First-principles data

InGaAlAs3 [P63mc] by DFT-r2SCAN → lowest optical phonon at the zone centre (negative if imaginary) 32.50 cm⁻¹
Cs2GeCl5Br [I4mm], +1.6% uniaxial strain along [110], other dimensions held by PET-OMat-S (machine-learned potential) → lowest optical phonon at the zone centre (negative if imaginary) 34.06 cm⁻¹
MoNi3 [Pmmm] by MACE-MPA-0 (machine-learned potential) → lowest optical phonon at the zone centre (negative if imaginary) 73.77 cm⁻¹
MgPd2Ga [P6_3/mmc] by DFT-PBEsol → lowest optical phonon at the zone centre (negative if imaginary) 61.55 cm⁻¹, resistivity from phonons at 300 K (in the basal plane) 7.486 μΩ cm, resistivity from phonons at 300 K (along c) 16.34 μΩ cm, electron-phonon coupling constant λ 0.318, electrons' mean free path at 300 K 12.25 nm
BaHgBiH [P4/nmm] by DFT-PBEsol → lowest optical phonon at the zone centre (negative if imaginary) 28.96 cm⁻¹
LaCoH6 [R-3m], -0.5% biaxial strain in the (0001) plane by DFT-r2SCAN → lowest optical phonon at the zone centre (negative if imaginary) 101.0 cm⁻¹, mean electronic relative permittivity 6.506, long-wavelength refractive index (mean over directions) 2.551, birefringence (extraordinary less ordinary index) 0.053
TiNiCuAl [F-43m] by DFT (LDA) → lowest optical phonon at the zone centre (negative if imaginary) 135.8 cm⁻¹
KNa2PO4 [I-42m] by PET-OMAD-S (machine-learned potential) → lowest optical phonon at the zone centre (negative if imaginary) 107.5 cm⁻¹